Relaxed structures from a DFT study of a vacancy of S in ZnS (F-43m)

They can include metastable forms and reference structures, such as a clean host or a free molecule. Learned potentials proposed many of the starting structures, and made any amorphous part.

A periodic cell (S107Zn108, charge +1, net moment 1 μB), relaxed in HSE06:
215
Lattice="0 16.1704 0 -16.1704 0 0 0 0 16.1704" pbc="T T T"
Zn 0 0 0
Zn -13.479 2.692 0.001
Zn -2.691 2.691 0.001
Zn -16.163 5.387 0.003
Zn -13.483 8.088 0.003
Zn -16.168 10.783 0.001
Zn -10.785 10.785 0.001
Zn -13.476 13.475 0
Zn -8.089 13.483 0.003
Zn -2.692 13.478 0.001
Zn -10.783 16.167 0.001
Zn -5.387 16.162 0.003
Zn -5.309 5.307 0.081
Zn -8.173 8.171 0.086
S -14.825 1.348 1.347
S -9.434 1.347 1.348
S -4.047 1.353 1.343
S -12.128 4.042 1.348
S -1.353 4.047 1.343
S -6.756 4.053 1.336
S -14.823 6.738 1.349
S -9.423 6.719 1.337
S -4.055 6.755 1.335
S -12.122 9.429 1.343
S -6.72 9.422 1.336
S -1.348 9.433 1.348
S -14.821 12.127 1.347
S -9.429 12.122 1.343
S -4.042 12.128 1.348
S -12.127 14.821 1.347
S -6.738 14.823 1.349
S -1.348 14.824 1.347
Zn -13.477 -0.001 2.696
Zn -2.695 0.001 2.695
Zn -10.783 2.692 2.698
Zn -5.389 2.691 2.699
Zn -0.002 2.695 2.695
Zn -13.479 5.389 2.698
Zn -8.084 5.391 2.721
Zn -2.692 5.389 2.699
Zn -16.168 8.086 2.698
Zn -10.785 8.087 2.7
Zn -5.392 8.083 2.721
Zn -13.474 10.781 2.695
Zn -8.087 10.785 2.699
Zn -2.693 10.783 2.698
Zn -10.781 13.474 2.695
Zn -5.389 13.478 2.698
Zn 0.001 13.476 2.696
Zn -8.087 16.167 2.698
S -12.128 1.348 4.042
S -1.349 1.349 4.041
S -6.74 1.351 4.039
S -14.825 4.043 4.042
S -9.434 4.042 4.043
S -4.047 4.047 4.037
S -12.125 6.735 4.039
S -1.351 6.74 4.039
S -14.822 9.433 4.041
S -9.429 9.429 4.037
S -4.042 9.433 4.042
S -12.126 12.126 4.041
S -6.736 12.124 4.039
S -1.348 12.128 4.042
S -14.823 14.823 4.042
S -9.433 14.821 4.042
S -4.043 14.824 4.041
S -6.738 6.738 4.051
Zn -10.781 -0.001 5.391
Zn -5.39 0 5.39
Zn 0 0 5.39
Zn -13.476 2.694 5.391
Zn -8.087 2.692 5.393
Zn -2.695 2.695 5.389
Zn -10.783 5.389 5.393
Zn -5.387 5.386 5.398
Zn 0 5.39 5.39
Zn -13.476 8.086 5.39
Zn -8.089 8.089 5.398
Zn -2.693 8.086 5.393
Zn -10.781 10.781 5.389
Zn -5.389 10.783 5.393
Zn 0.001 10.781 5.391
Zn -13.476 13.475 5.39
Zn -8.085 13.475 5.39
Zn -2.694 13.476 5.391
S -14.823 1.348 6.737
S -9.433 1.348 6.739
S -4.043 1.348 6.736
S -12.127 4.043 6.739
S -6.738 4.041 6.737
S -1.348 4.043 6.736
S -14.823 6.738 6.738
S -9.434 6.738 6.738
S -4.041 6.738 6.737
S -12.127 9.433 6.736
S -6.738 9.434 6.737
S -1.349 9.433 6.739
S -14.823 12.128 6.737
S -9.433 12.127 6.736
S -4.043 12.127 6.739
S -12.128 14.823 6.737
S -6.738 14.823 6.738
S -1.348 14.823 6.737
Zn -13.476 0 8.085
Zn -8.085 0 8.085
Zn -2.694 -0.001 8.084
Zn -10.781 2.695 8.087
Zn -5.389 2.692 8.082
Zn 0.001 2.694 8.084
Zn -13.475 5.39 8.085
Zn -8.089 5.387 8.077
Zn -2.692 5.389 8.082
Zn -10.783 8.086 8.082
Zn -5.387 8.088 8.077
Zn 0 8.086 8.085
Zn -13.476 10.781 8.084
Zn -8.087 10.783 8.082
Zn -2.695 10.781 8.086
Zn -10.781 13.476 8.084
Zn -5.39 13.475 8.085
Zn 0 13.475 8.085
S -12.126 1.349 9.434
S -1.348 1.348 9.432
S -6.736 1.351 9.436
S -14.821 4.043 9.433
S -9.429 4.047 9.438
S -4.042 4.042 9.432
S -12.124 6.74 9.437
S -6.738 6.738 9.424
S -1.351 6.736 9.436
S -14.824 9.433 9.433
S -9.433 9.434 9.432
S -4.047 9.429 9.438
S -12.128 12.128 9.433
S -6.74 12.124 9.436
S -1.349 12.126 9.434
S -14.823 14.823 9.433
S -9.433 14.825 9.433
S -4.043 14.821 9.433
Zn -10.781 0.002 10.78
Zn 0.001 -0.001 10.779
Zn -13.474 2.695 10.78
Zn -8.086 2.692 10.777
Zn -2.692 2.692 10.777
Zn -16.167 5.389 10.777
Zn -10.783 5.389 10.777
Zn -5.392 5.391 10.754
Zn -13.478 8.086 10.777
Zn -8.084 8.083 10.755
Zn -2.691 8.086 10.776
Zn -10.783 10.783 10.777
Zn -5.389 10.784 10.776
Zn -0.001 10.781 10.78
Zn -13.476 13.476 10.779
Zn -8.087 13.478 10.777
Zn -2.695 13.474 10.78
Zn -5.389 16.167 10.777
S -14.821 1.348 12.128
S -4.042 1.347 12.127
S -9.429 1.353 12.132
S -12.122 4.047 12.132
S -1.347 4.042 12.127
S -6.72 4.054 12.139
S -14.823 6.738 12.126
S -4.053 6.719 12.138
S -9.421 6.755 12.14
S -12.128 9.433 12.127
S -6.756 9.422 12.138
S -1.353 9.429 12.132
S -14.824 12.127 12.128
S -9.434 12.128 12.127
S -4.047 12.122 12.132
S -12.127 14.824 12.128
S -6.738 14.823 12.126
S -1.348 14.821 12.128
Zn -8.162 5.313 13.398
Zn -5.307 8.168 13.39
Zn -13.475 0 13.475
Zn -16.167 2.692 13.474
Zn -10.784 2.692 13.474
Zn -5.392 2.669 13.476
Zn -13.483 5.387 13.472
Zn -2.669 5.391 13.477
Zn -16.162 8.089 13.472
Zn -10.806 8.083 13.476
Zn -13.479 10.783 13.474
Zn -8.084 10.806 13.477
Zn -2.691 10.784 13.474
Zn -10.783 13.478 13.474
Zn -5.387 13.484 13.472
Zn 0 13.475 13.475
Zn -8.089 16.162 13.472
Zn -2.692 16.167 13.474
S -6.738 1.339 14.823
S -12.124 1.351 14.825
S -1.351 1.351 14.821
S -14.823 4.041 14.823
S -9.421 4.055 14.84
S -4.053 4.053 14.804
S -12.136 6.738 14.823
S -1.339 6.738 14.823
S -14.823 9.434 14.823
S -9.423 9.422 14.804
S -4.054 9.421 14.84
S -12.125 12.125 14.82
S -6.738 12.136 14.823
S -1.351 12.124 14.825
S -14.823 14.823 14.822
S -9.434 14.823 14.823
S -4.041 14.823 14.823
Zn -8.084 2.669 16.169
Zn -10.806 5.391 16.168
Zn -2.67 8.083 16.169
Zn -5.392 10.806 16.168

A periodic cell (S107Zn108, charge +1, net moment 1 μB), relaxed in HSE06:
215
Lattice="0 16.1704 0 -16.1704 0 0 0 0 16.1704" pbc="T T T"
Zn -5.397 0.004 0.002
Zn -8.081 2.699 0
Zn -2.698 2.7 0
Zn -10.776 5.395 0
Zn -5.389 5.391 -0.001
Zn -0.002 5.4 0.002
Zn -13.471 8.078 0.002
Zn -8.084 8.087 -0.001
Zn -2.697 8.083 0
Zn -10.775 10.777 0
Zn -5.392 10.778 0
Zn -8.076 13.473 0.002
Zn -0.08 0.08 0.081
Zn -13.394 13.395 0.08
S -14.804 1.337 1.334
S -9.431 1.35 1.347
S -4.036 1.345 1.342
S -12.126 4.044 1.347
S -6.735 4.043 1.346
S -1.342 4.038 1.342
S -14.822 6.739 1.348
S -9.432 6.741 1.346
S -4.041 6.737 1.346
S -12.131 9.44 1.342
S -6.738 9.435 1.346
S -1.347 9.434 1.347
S -14.84 12.14 1.336
S -9.437 12.133 1.342
S -4.042 12.128 1.347
S -12.138 14.842 1.335
S -6.736 14.824 1.348
S -1.336 14.806 1.336
Zn -13.476 0 2.719
Zn -8.081 0.002 2.697
Zn -2.699 0.003 2.699
Zn -10.776 2.699 2.697
Zn -5.388 2.697 2.694
Zn 0 2.7 2.698
Zn -13.473 5.394 2.697
Zn -8.083 5.392 2.695
Zn -2.694 5.39 2.694
Zn -10.779 8.088 2.694
Zn -5.39 8.085 2.695
Zn 0 8.083 2.697
Zn -13.473 10.777 2.698
Zn -8.085 10.781 2.694
Zn -2.697 10.778 2.697
Zn -16.168 13.478 2.72
Zn -10.775 13.475 2.698
Zn -5.392 13.475 2.697
S -12.126 1.35 4.041
S -6.735 1.349 4.04
S -1.342 1.345 4.036
S -14.82 4.04 4.037
S -9.432 4.044 4.041
S -4.04 4.042 4.04
S -12.127 6.74 4.04
S -6.736 6.739 4.041
S -1.346 6.737 4.04
S -14.824 9.437 4.038
S -9.433 9.436 4.04
S -4.042 9.434 4.041
S -12.131 12.133 4.036
S -6.738 12.129 4.04
S -1.347 12.128 4.042
S -14.822 14.824 4.05
S -9.435 14.826 4.037
S -4.038 14.822 4.038
Zn -10.776 0.002 5.392
Zn -5.389 0.001 5.389
Zn -0.002 0.005 5.397
Zn -13.473 2.699 5.392
Zn -8.083 2.697 5.39
Zn -2.694 2.697 5.388
Zn -10.778 5.392 5.39
Zn -5.389 5.391 5.389
Zn 0.001 5.391 5.389
Zn -13.474 8.087 5.389
Zn -8.084 8.086 5.389
Zn -2.695 8.085 5.39
Zn -10.779 10.781 5.387
Zn -5.39 10.78 5.39
Zn 0 10.778 5.392
Zn -13.471 13.473 5.397
Zn -8.084 13.477 5.389
Zn -2.697 13.475 5.392
S -9.432 1.349 6.738
S -4.041 1.349 6.735
S -14.822 1.351 6.736
S -12.127 4.043 6.738
S -6.736 4.044 6.736
S -1.346 4.043 6.735
S -14.822 6.739 6.736
S -9.432 6.739 6.736
S -4.041 6.739 6.736
S -12.127 9.435 6.735
S -6.736 9.434 6.736
S -1.346 9.435 6.738
S -14.822 12.127 6.736
S -9.432 12.129 6.735
S -4.041 12.129 6.738
S -12.125 14.824 6.736
S -6.736 14.824 6.736
S -1.348 14.824 6.736
Zn -13.471 0.005 8.075
Zn -8.084 0.002 8.084
Zn -2.697 0.002 8.081
Zn -10.779 2.697 8.085
Zn -5.39 2.697 8.083
Zn 0 2.699 8.081
Zn -13.474 5.391 8.084
Zn -8.084 5.391 8.084
Zn -2.695 5.392 8.083
Zn -10.778 8.085 8.083
Zn -5.389 8.086 8.084
Zn 0.001 8.087 8.084
Zn -13.473 10.779 8.081
Zn -8.083 10.781 8.083
Zn -2.694 10.781 8.085
Zn -10.776 13.475 8.081
Zn -5.389 13.477 8.084
Zn -0.002 13.473 8.076
S -12.131 1.345 9.437
S -6.738 1.349 9.432
S -1.347 1.35 9.431
S -14.824 4.041 9.434
S -9.433 4.042 9.433
S -4.041 4.044 9.431
S -12.127 6.737 9.432
S -6.736 6.739 9.431
S -1.346 6.741 9.432
S -14.82 9.438 9.435
S -9.431 9.434 9.431
S -4.04 9.436 9.433
S -12.126 12.128 9.431
S -6.735 12.129 9.432
S -1.342 12.133 9.437
S -14.822 14.824 9.423
S -9.435 14.822 9.435
S -4.038 14.826 9.435
Zn -16.169 -0.001 10.753
Zn -10.774 0.003 10.774
Zn -5.392 0.002 10.776
Zn -13.472 2.702 10.774
Zn -8.085 2.697 10.778
Zn -2.697 2.699 10.776
Zn -10.778 5.39 10.778
Zn -5.39 5.392 10.778
Zn 0 5.395 10.776
Zn -13.473 8.083 10.776
Zn -8.083 8.085 10.778
Zn -2.694 8.088 10.779
Zn -10.776 10.778 10.776
Zn -5.388 10.781 10.779
Zn 0 10.778 10.775
Zn -13.477 13.477 10.753
Zn -8.081 13.475 10.776
Zn -2.698 13.475 10.775
S -14.84 1.339 12.136
S -9.437 1.345 12.13
S -4.042 1.35 12.126
S -12.13 4.039 12.13
S -6.738 4.043 12.127
S -1.347 4.044 12.126
S -14.822 6.739 12.125
S -9.432 6.737 12.126
S -4.04 6.74 12.127
S -12.126 9.434 12.126
S -6.735 9.435 12.127
S -1.342 9.44 12.13
S -14.804 12.14 12.138
S -9.431 12.128 12.126
S -4.036 12.133 12.131
S -12.137 14.806 12.136
S -6.736 14.824 12.125
S -1.335 14.842 12.138
Zn -13.385 0.091 13.384
Zn -0.078 13.397 13.395
Zn -8.076 0.005 13.471
Zn -2.719 0 13.476
Zn -16.168 2.722 13.476
Zn -10.774 2.701 13.472
Zn -5.392 2.699 13.473
Zn -13.471 5.4 13.47
Zn -8.084 5.391 13.474
Zn -2.697 5.394 13.473
Zn -10.776 8.083 13.473
Zn -5.389 8.087 13.474
Zn -0.002 8.078 13.471
Zn -13.476 10.755 13.475
Zn -8.081 10.779 13.473
Zn -2.698 10.778 13.473
Zn -10.753 13.477 13.476
Zn -5.397 13.473 13.471
S -12.136 1.339 14.84
S -1.334 1.337 14.804
S -6.736 1.351 14.821
S -9.435 4.041 14.824
S -4.037 4.04 14.819
S -14.822 4.053 14.821
S -12.125 6.739 14.821
S -6.736 6.739 14.821
S -1.348 6.739 14.821
S -14.822 9.426 14.822
S -9.435 9.438 14.819
S -4.038 9.438 14.824
S -12.138 12.14 14.803
S -6.736 12.127 14.821
S -1.335 12.14 14.839
S -9.423 14.824 14.821
S -4.05 14.824 14.822
Zn -10.753 -0.001 16.168
Zn -13.476 2.722 16.168
Zn -16.168 10.756 16.168
Zn -2.72 13.478 16.168

A periodic cell (S107Zn108), relaxed in HSE06:
215
Lattice="0 16.1704 0 -16.1704 0 0 0 0 16.1704" pbc="T T T"
Zn -13.522 2.649 0.009
Zn -8.078 2.69 0.003
Zn -2.693 2.677 0.003
Zn -10.791 5.379 0.006
Zn -5.385 5.383 0.003
Zn -0.004 5.388 0.004
Zn -13.48 8.092 0.003
Zn -8.074 8.096 0.006
Zn -2.691 8.088 0.004
Zn -10.787 10.785 0.003
Zn -5.343 10.828 0.009
Zn -0.002 10.799 0.002
Zn -13.493 13.476 0.003
Zn -8.083 13.48 0.004
Zn -10.782 16.166 0.004
Zn -5.372 16.167 0.002
Zn -2.489 13.679 0.207
Zn -0.194 15.974 0.195
S -14.894 1.276 1.339
S -9.433 1.345 1.347
S -12.153 4.017 1.34
S -1.347 4.037 1.347
S -14.825 6.738 1.347
S -9.433 6.738 1.347
S -4.04 6.738 1.347
S -1.348 9.439 1.347
S -6.712 9.459 1.34
S -9.433 12.13 1.347
S -3.969 12.201 1.338
S -12.134 14.823 1.347
S -6.731 14.823 1.347
S -3.969 1.274 1.357
S -6.712 4.017 1.354
S -12.154 9.459 1.354
S -14.898 12.202 1.357
Zn -0.211 13.684 2.484
Zn -2.496 15.969 2.496
Zn -5.343 2.648 2.685
Zn -10.787 2.69 2.691
Zn -0.003 2.678 2.692
Zn -13.48 5.384 2.691
Zn -8.074 5.379 2.688
Zn -2.691 5.388 2.69
Zn -10.792 8.096 2.688
Zn -5.385 8.092 2.691
Zn -0.005 8.088 2.69
Zn -13.524 10.829 2.684
Zn -8.079 10.785 2.691
Zn -2.692 10.799 2.693
Zn -10.783 13.48 2.69
Zn -5.372 13.477 2.692
Zn -13.493 16.167 2.693
Zn -8.083 16.166 2.69
S -12.139 1.34 4.035
S -6.725 1.338 4.033
S -1.357 1.275 3.969
S -14.83 4.032 4.035
S -9.432 4.037 4.036
S -4.033 4.03 4.033
S -12.133 6.738 4.036
S -6.732 6.737 4.036
S -1.347 6.738 4.04
S -14.833 9.446 4.032
S -9.433 9.438 4.036
S -4.035 9.444 4.035
S -12.141 12.138 4.032
S -6.727 12.135 4.035
S -1.337 12.202 3.967
S -14.899 14.812 3.966
S -9.433 14.823 4.04
S -3.971 14.832 3.971
Zn -2.686 2.648 5.343
Zn -0.01 10.828 5.341
Zn -13.524 13.486 5.341
Zn -5.344 16.161 5.344
Zn -13.478 2.692 5.387
Zn -8.078 2.687 5.382
Zn -10.781 5.39 5.384
Zn -5.382 5.383 5.382
Zn -0.004 5.384 5.385
Zn -13.484 8.093 5.382
Zn -8.085 8.086 5.384
Zn -2.691 8.092 5.385
Zn -10.788 10.788 5.382
Zn -5.387 10.783 5.387
Zn -8.079 13.479 5.385
Zn -2.692 13.477 5.371
Zn -10.787 16.167 5.385
Zn -0.002 16.167 5.371
S -14.83 1.34 6.726
S -9.432 1.342 6.732
S -4.033 1.338 6.725
S -12.13 4.04 6.735
S -6.733 4.038 6.733
S -1.354 4.017 6.711
S -14.828 6.738 6.732
S -9.433 6.738 6.734
S -4.037 6.737 6.732
S -12.132 9.437 6.733
S -6.736 9.435 6.735
S -1.34 9.459 6.711
S -14.833 12.138 6.724
S -9.433 12.134 6.732
S -4.035 12.135 6.726
S -12.154 14.816 6.711
S -6.712 14.83 6.712
S -1.348 14.823 6.73
Zn -10.781 2.69 8.084
Zn -5.382 2.687 8.078
Zn -0.004 2.69 8.078
Zn -13.481 5.389 8.084
Zn -8.083 5.388 8.083
Zn -2.688 5.379 8.074
Zn -10.783 8.088 8.082
Zn -5.385 8.086 8.084
Zn -0.007 8.096 8.073
Zn -13.484 10.788 8.077
Zn -8.085 10.786 8.084
Zn -2.691 10.785 8.078
Zn -10.792 13.482 8.073
Zn -5.385 13.479 8.078
Zn -0.005 13.48 8.082
Zn -13.48 16.167 8.078
Zn -8.074 16.164 8.074
Zn -2.691 16.166 8.082
S -12.133 1.342 9.433
S -6.732 1.342 9.432
S -1.348 1.345 9.432
S -14.828 4.037 9.433
S -9.433 4.04 9.432
S -4.037 4.037 9.432
S -12.13 6.738 9.432
S -6.735 6.738 9.432
S -1.347 6.738 9.432
S -14.828 9.438 9.432
S -9.433 9.436 9.432
S -4.037 9.438 9.433
S -12.133 12.134 9.431
S -6.732 12.134 9.433
S -1.347 12.13 9.432
S -14.825 14.823 9.432
S -9.433 14.823 9.432
S -4.04 14.823 9.432
Zn -13.483 2.687 10.787
Zn -8.084 2.69 10.781
Zn -2.692 2.69 10.787
Zn -10.782 5.388 10.782
Zn -5.385 5.389 10.781
Zn -0.007 5.379 10.791
Zn -13.481 8.086 10.78
Zn -8.083 8.088 10.782
Zn -2.688 8.096 10.791
Zn -10.781 10.786 10.78
Zn -5.382 10.788 10.787
Zn -0.004 10.785 10.786
Zn -13.48 13.479 10.786
Zn -8.074 13.482 10.791
Zn -2.691 13.48 10.782
Zn -10.791 16.164 10.791
Zn -5.385 16.167 10.787
Zn -0.004 16.166 10.782
S -14.832 1.338 12.14
S -9.433 1.342 12.133
S -4.035 1.34 12.139
S -12.132 4.039 12.131
S -6.735 4.04 12.13
S -14.828 6.737 12.133
S -9.433 6.738 12.13
S -4.037 6.738 12.133
S -12.13 9.435 12.129
S -6.733 9.437 12.132
S -14.83 12.135 12.138
S -9.432 12.134 12.133
S -4.033 12.138 12.14
S -1.347 14.823 12.134
S -1.341 4.017 12.153
S -1.354 9.459 12.153
S -12.153 14.829 12.152
S -6.711 14.816 12.154
Zn -0.009 2.649 13.521
Zn -10.787 2.687 13.483
Zn -5.387 2.692 13.478
Zn -13.483 5.383 13.483
Zn -8.084 5.389 13.48
Zn -2.691 5.383 13.48
Zn -10.781 8.086 13.48
Zn -5.382 8.093 13.483
Zn -0.004 8.092 13.48
Zn -13.478 10.783 13.478
Zn -8.078 10.788 13.483
Zn -2.685 10.828 13.523
Zn -10.787 13.479 13.48
Zn -5.342 13.485 13.523
Zn -0.003 13.477 13.493
Zn -13.521 16.161 13.521
Zn -8.078 16.167 13.48
Zn -2.693 16.167 13.493
S -12.14 1.338 14.832
S -6.726 1.34 14.83
S -14.832 4.03 14.832
S -9.433 4.037 14.828
S -4.035 4.032 14.829
S -12.133 6.737 14.828
S -6.732 6.738 14.828
S -1.348 6.738 14.825
S -14.83 9.444 14.829
S -9.432 9.438 14.828
S -4.033 9.445 14.832
S -12.138 12.135 14.829
S -6.725 12.138 14.832
S -9.433 14.823 14.825
S -1.338 1.275 14.895
S -1.357 12.201 14.896
S -14.893 14.831 14.893
S -3.968 14.813 14.898

A periodic cell (S107Zn108, charge -1, net moment 1 μB), relaxed in HSE06:
215
Lattice="0 16.1704 0 -16.1704 0 0 0 0 16.1704" pbc="T T T"
Zn -5.323 0 0.023
Zn -13.578 2.593 0.025
Zn -2.695 2.628 0.023
Zn -8.068 2.684 0.011
Zn -10.801 5.37 0.016
Zn -5.379 5.373 0.011
Zn -0.01 5.377 0.007
Zn -13.486 8.103 0.011
Zn -8.064 8.106 0.016
Zn -2.685 8.098 0.007
Zn -10.797 10.791 0.011
Zn -0.001 10.847 0.023
Zn -5.286 10.884 0.027
Zn -13.542 13.476 0.023
Zn -8.072 13.486 0.007
Zn -10.793 16.16 0.007
Zn -2.302 13.869 0.069
Zn -0.383 15.788 0.057
S -14.981 1.189 1.278
S -9.433 1.34 1.347
S -12.175 3.995 1.327
S -1.347 4.023 1.346
S -14.83 6.738 1.347
S -9.432 6.738 1.347
S -4.035 6.738 1.347
S -6.689 9.481 1.327
S -1.348 9.453 1.347
S -9.433 12.136 1.347
S -3.883 12.288 1.279
S -12.148 14.823 1.346
S -6.717 14.823 1.347
S -3.884 1.189 1.415
S -6.69 3.995 1.366
S -12.176 9.481 1.366
S -14.982 12.287 1.415
Zn -0.391 13.86 2.63
Zn -2.31 15.778 2.63
Zn -13.543 -0.001 2.669
Zn -5.287 2.591 2.667
Zn -0.001 2.628 2.669
Zn -10.798 2.684 2.682
Zn -13.486 5.373 2.682
Zn -8.065 5.369 2.677
Zn -2.685 5.377 2.687
Zn -10.801 8.106 2.677
Zn -5.38 8.103 2.683
Zn -0.01 8.098 2.687
Zn -8.068 10.791 2.683
Zn -2.695 10.848 2.67
Zn -13.579 10.884 2.667
Zn -10.793 13.485 2.686
Zn -5.323 13.476 2.67
Zn -8.072 16.16 2.687
S -12.154 1.336 4.018
S -6.721 1.338 4.031
S -1.343 1.309 4.033
S -14.834 4.017 4.018
S -9.436 4.037 4.023
S -4.033 4.025 4.031
S -12.134 6.735 4.023
S -6.732 6.741 4.024
S -1.347 6.738 4.036
S -14.832 9.45 4.031
S -9.43 9.439 4.023
S -4.032 9.458 4.018
S -12.145 12.138 4.031
S -6.712 12.139 4.018
S -1.352 12.163 4.037
S -14.861 14.827 4.033
S -9.433 14.823 4.036
S -4.007 14.818 4.037
Zn -16.156 0.015 5.4
Zn -10.797 -0.001 5.37
Zn -13.48 2.691 5.378
Zn -8.077 2.689 5.366
Zn -2.683 2.663 5.363
Zn -10.78 5.391 5.372
Zn -5.384 5.381 5.366
Zn -0.001 5.374 5.37
Zn -13.482 8.094 5.367
Zn -8.085 8.085 5.372
Zn -2.694 8.101 5.37
Zn -10.789 10.787 5.367
Zn -5.386 10.784 5.378
Zn -0.012 10.81 5.366
Zn -13.507 13.487 5.364
Zn -8.069 13.476 5.37
Zn -2.71 13.46 5.401
Zn -5.36 16.159 5.365
S -9.437 1.348 6.718
S -4.042 1.347 6.737
S -12.126 4.044 6.726
S -6.739 4.044 6.724
S -1.35 4.035 6.727
S -14.823 6.733 6.718
S -9.433 6.738 6.726
S -4.042 6.742 6.719
S -12.126 9.431 6.724
S -6.739 9.431 6.727
S -1.346 9.439 6.728
S -14.823 12.129 6.738
S -9.429 12.128 6.719
S -12.135 14.821 6.727
S -6.731 14.825 6.728
S -1.347 14.823 6.743
S -14.811 1.359 6.756
S -4.055 12.116 6.757
Zn -13.467 0 8.089
Zn -10.778 2.695 8.076
Zn -5.39 2.696 8.077
Zn 0 2.704 8.089
Zn -13.476 5.393 8.076
Zn -8.084 5.39 8.078
Zn -2.693 5.393 8.07
Zn -10.781 8.086 8.078
Zn -5.39 8.083 8.076
Zn -0.002 8.082 8.07
Zn -13.475 10.78 8.077
Zn -8.088 10.781 8.077
Zn -2.696 10.771 8.089
Zn -10.777 13.477 8.07
Zn -5.399 13.475 8.089
Zn -0.003 13.478 8.083
Zn -8.089 16.169 8.07
Zn -2.693 16.168 8.083
S -12.118 1.351 9.438
S -6.748 1.351 9.425
S -1.347 1.353 9.432
S -9.433 4.044 9.432
S -14.819 4.053 9.438
S -4.046 4.053 9.425
S -12.126 6.738 9.432
S -6.739 6.738 9.432
S -1.348 6.738 9.432
S -14.819 9.423 9.425
S -9.433 9.432 9.432
S -4.046 9.423 9.439
S -12.117 12.124 9.425
S -6.747 12.124 9.439
S -1.347 12.123 9.432
S -14.818 14.823 9.432
S -9.432 14.823 9.432
S -4.048 14.823 9.432
Zn -5.399 0.001 10.775
Zn -13.475 2.696 10.786
Zn -8.088 2.695 10.787
Zn -2.696 2.704 10.775
Zn -10.781 5.39 10.786
Zn -5.39 5.393 10.788
Zn -0.002 5.394 10.793
Zn -13.476 8.083 10.787
Zn -8.084 8.086 10.786
Zn -2.693 8.083 10.794
Zn -10.777 10.781 10.788
Zn -5.39 10.78 10.787
Zn 0 10.772 10.775
Zn -13.466 13.475 10.775
Zn -8.088 13.478 10.794
Zn -2.693 13.478 10.781
Zn -10.777 16.169 10.793
Zn -0.002 16.168 10.781
S -14.823 1.347 12.126
S -9.428 1.348 12.145
S -4.055 1.36 12.107
S -12.126 4.044 12.139
S -6.739 4.045 12.137
S -1.346 4.037 12.135
S -14.823 6.742 12.145
S -9.433 6.738 12.137
S -4.042 6.734 12.145
S -12.126 9.432 12.137
S -6.739 9.432 12.14
S -1.35 9.441 12.137
S -14.811 12.116 12.107
S -9.436 12.128 12.145
S -4.041 12.129 12.127
S -12.134 14.825 12.136
S -6.73 14.821 12.137
S -1.347 14.823 12.121
Zn -8.069 -0.001 13.494
Zn -2.711 0.015 13.463
Zn -10.789 2.689 13.497
Zn -5.386 2.691 13.486
Zn -0.011 2.666 13.497
Zn -13.482 5.382 13.497
Zn -8.085 5.391 13.492
Zn -2.694 5.374 13.494
Zn -10.78 8.085 13.492
Zn -5.383 8.095 13.498
Zn -0.001 8.101 13.494
Zn -13.479 10.784 13.486
Zn -8.076 10.787 13.498
Zn -2.683 10.813 13.501
Zn -16.155 13.46 13.463
Zn -10.796 13.476 13.494
Zn -5.358 13.488 13.501
Zn -13.505 16.159 13.498
S -12.144 1.338 14.832
S -6.712 1.337 14.846
S -1.353 1.313 14.826
S -14.832 4.026 14.832
S -9.429 4.037 14.84
S -4.032 4.017 14.846
S -12.134 6.741 14.84
S -6.731 6.735 14.84
S -1.347 6.738 14.828
S -9.435 9.439 14.84
S -14.834 9.459 14.845
S -4.032 9.45 14.833
S -12.153 12.139 14.845
S -6.72 12.138 14.833
S -1.343 12.168 14.832
S -14.857 14.818 14.826
S -9.432 14.823 14.828
S -4.003 14.828 14.831
